Simulation summary

When TlAu3S2 [C2/m, monoclinic] is calculated with DFT-PBEsol, the theoretical band-gap energy is 0.7 eV.